[r2SCAN+rVV10] initially bare CoSi2(111), ending in a Si-Co-Si trilayer, after adsorbing 16.4 S per nm², 1.10 nm² cell (remark: a rebuilt layer, which a real surface needn't reach; from a provisional projection): mean ICOHP of the intact back bonds to Co before the modification (surface Si bonded to 1 S of the added atoms) = -1.97 eV, mean ICOHP of the intact back bonds to Co after the modification (surface Si bonded to 1 S of the added atoms) = -1.99 eV